Simulation summary

Compound & Space group & Theory & Remark & Result \\
\hline
Ni5Be & Cmmm & r2SCAN & - & largest atomic moment 0.59 μB; magnetisation 0.48 T; size of the spin polarisation at Fermi level 56 %; lead of parallel spins over the best other order 21 meV per magnetic atom \\
Lu2YPt & Pnma & r2SCAN & - & largest atomic moment 0.05 μB; magnetisation 0.05 T; size of the spin polarisation at Fermi level 6 %; lead of parallel spins over the best other order 5 meV per magnetic atom \\
Hf₂FeTe₂ & R3m & r2SCAN+rVV10 & - & largest atomic moment 2.33 μB; magnetisation 0.06 T; size of the spin polarisation at Fermi level 13 %; lead of parallel spins over the best other order 6.8 meV per magnetic atom \\
Y4Mg4H & P4/mmm & r2SCAN & - & largest atomic moment 0.11 μB; magnetisation 0.00 T; size of the spin polarisation at Fermi level 1 %; lead of parallel spins over the best other order 6.9 meV per magnetic atom \\
RhNi₈Ca₃ & R3̄m & r2SCAN & - & largest atomic moment 0.59 μB; magnetisation 0.25 T; size of the spin polarisation at Fermi level 62 %; lead of parallel spins over the best other order 20 meV per magnetic atom \\
TaAsS₂ & R3̄m & r2SCAN+rVV10 & the magnetic order is undecided & largest atomic moment 0.29 μB; magnetisation 0.09 T; size of the spin polarisation at Fermi level 57 %; lead of parallel spins over the best other order 1 meV per magnetic atom \\
Zr₃KSe₄ & P6̄m2 & r2SCAN & - & largest atomic moment 0.10 μB; magnetisation 0.03 T; size of the spin polarisation at Fermi level 57 %; lead of parallel spins over the best other order 2 meV per magnetic atom \\
Ti6CCl12 & R-3 & r2SCAN+rVV10 & - & largest atomic moment 0.26 μB; magnetisation 0.00 T; lead of parallel spins over the best other order -5 meV per magnetic atom \\
Fe₂Y₂Br & P6̄m2 & r2SCAN & the magnetic order is undecided & largest atomic moment 1.61 μB; magnetisation 0.00 T; size of the spin polarisation at Fermi level 0.0 %; lead of parallel spins over the best other order -1 meV per magnetic atom \\
NiTh & Cmcm & r2SCAN+rVV10 & - & largest atomic moment 0.04 μB; magnetisation 0.04 T; size of the spin polarisation at Fermi level 15 %; lead of parallel spins over the best other order 2 meV per magnetic atom \\
SnFeLiO₄ & Imma & r2SCAN+U & - & largest atomic moment 4.03 μB; magnetisation 0.00 T; lead of parallel spins over the best other order -8 meV per magnetic atom \\
Y2In & P63/mmc & PBE & - & largest atomic moment 0.16 μB; magnetisation 0.06 T; size of the spin polarisation at Fermi level 38 %; lead of parallel spins over the best other order 2 meV per magnetic atom \\
Co₂LiO₄ & P2/m & r2SCAN+U & - & largest atomic moment 1.02 μB; magnetisation 0.00 T; lead of parallel spins over the best other order -19 meV per magnetic atom \\
Ru₂MoZrP₂ & P2₁/m & r2SCAN & the magnetic order is undecided & largest atomic moment 0.35 μB; magnetisation 0.05 T; size of the spin polarisation at Fermi level 37 %; lead of parallel spins over the best other order 2 meV per magnetic atom \\
rhombohedral nickel(II) selenide & - & r2SCAN & - & largest atomic moment 0.51 μB; magnetisation 0.00 T; size of the spin polarisation at Fermi level 0.0 %; lead of parallel spins over the best other order -6 meV per magnetic atom \\
MgAcI & P3̄m1 & vdW-DF-cx & - & largest atomic moment 0.13 μB; magnetisation 0.05 T; size of the spin polarisation at Fermi level 6 %; lead of parallel spins over the best other order 11.9 meV per magnetic atom \\
Th₂NiN₃ & Immm & r2SCAN & the magnetic order is undecided & largest atomic moment 0.48 μB; magnetisation 0.00 T; size of the spin polarisation at Fermi level 0.0 %; lead of parallel spins over the best other order -1 meV per magnetic atom \\
CoPrGe & P4/nmm & r2SCAN & 4f moments left out & largest atomic moment 1.40 μB; size of the spin polarisation at Fermi level 0.0 % \\
AuCa₂₆S₂₇ & I4/mmm & r2SCAN & the magnetic order is undecided & largest atomic moment 0.34 μB; magnetisation 0.01 T \\
CsPt2 & P6/mmm & PBEsol & the magnetic order is undecided & largest atomic moment 0.34 μB; magnetisation 0.00 T; size of the spin polarisation at Fermi level 0.0 %; lead of parallel spins over the best other order -1 meV per magnetic atom \\
Al₅Mn₃ & I4/mmm & r2SCAN & - & largest atomic moment 3.16 μB; magnetisation 0.29 T; size of the spin polarisation at Fermi level 24 %; lead of parallel spins over the best other order -41 meV per magnetic atom \\
GdHI & P6̄m2 & r2SCAN & - & largest atomic moment 7.04 μB; magnetisation 1.39 T; size of the spin polarisation at Fermi level 27 % \\
V4ZnGe3 & I4/mcm & r2SCAN & - & largest atomic moment 1.51 μB; magnetisation 0.00 T; size of the spin polarisation at Fermi level 0.0 %; lead of parallel spins over the best other order -88 meV per magnetic atom \\
GdOBr & Pmmn & r2SCAN+rVV10 & - & largest atomic moment 6.85 μB; magnetisation 0.00 T; lead of parallel spins over the best other order -5 meV per magnetic atom \\